Simulation summary

compound; space group; functional; result
VPS3; C2/m; r2SCAN+rVV10; volume per atom 19.3 Å³ per atom
Cu₂NiSnS₄ (copper nickel tin sulfide); Fmm2; r²SCAN; "largest atomic magnetic moment 1.22 Bohr magnetons; magnetization 0.00 T; Fermi-level spin polarization magnitude 0.00 %; energy by which FM order is favored over the best competing order -32 meV per magnetic atom"
Mo1 Ni2 Se5; P2/c; r2SCAN+rVV10; "density 6.61 g/cm3; formation energy with respect to competing phases 48 meV per atom; cohesive energy 4.13 eV per atom; DOS at the Fermi level 0.26 per eV per atom"
LiAgFeNbO5; Pca21; r²SCAN; magnetic moment 0.00 Bohr magnetons per atom